When Tl₃Fe₂S₄ in Pnma is calculated with r²SCAN, the mean spins with what they induce (Fe) is 4.14 μB. When Ba₂CaIr₄Ge₄ in Cmcm is calculated with r²SCAN, the quadrupole coupling size (Ca) is 6.99 MHz and the highest NQR line (Ca) is 1.50 MHz. When FeAlO₄ in I4₁md is calculated with r²SCAN+U, the largest spin moment within a sphere is 2.73 μB and the best other order less best altermagnet is -6.4 meV per magnetic atom. We ran r²SCAN on LaInS₃ in P2₁/m and found that its gap slope with pressure is -9.6 meV/GPa, its calculated gap slope with log volume is 0.64 eV, its calculated least direct gap slope with log volume is -0.13 eV and its hydrostatic bulk modulus is 67.2 GPa.